First-principles data

When corundum-type gallium oxide is calculated with fully quasi-harmonic phonons in HSE06 (with r2SCAN's k-mesh correction), the HSE06 fully quasi-harmonic mean linear CTE at 300 K is 7.2 ppm/K. In the lab, it shows a linear thermal expansion coefficient of 11 10⁻⁶/K (α (corundum), powder, along c). We ran r2SCAN on the (111) surface of La2NiSn4 (space group Amm2) (no spin) and found that its surface energy σ is 0.93 J/m2. We ran r2SCAN on the (001) surface of Ca₂CoGe₂O₇ (space group No. 113) and found that its surface energy σ is 0.99 J/m2. When NaCuTe (space group No. 194) is calculated with HSE06, the calculated Eg^dir is 1.69 eV and the bandgap calculated with spin–orbit coupling (SOC) is 1.51 eV.